Simulation summary

Q: What does r2SCAN+rVV10 give for La5NiTe2 (Pbam)?
A: The bulk resistivity times mean free path along the axis where the product is largest is 44.9 ×10⁻¹⁶ Ω m² and the charge-current spin polarization P_j is 18 %.

Q: What does r2SCAN give for Y4GaSe2S (P2/m)?
A: The unscreened intraband plasma energy is 3.61 eV, the smallest eigenvalue of the unscreened plasma frequency tensor is 3.33 eV, the lowest plasmon frequency is 14.57 eV, the solar absorptance of an opaque sample is 57 %, the T_lum (film thickness 10 nm) is 50 % and the hyperbolic spectral bandwidth Δ(ħω) is 0.00 eV.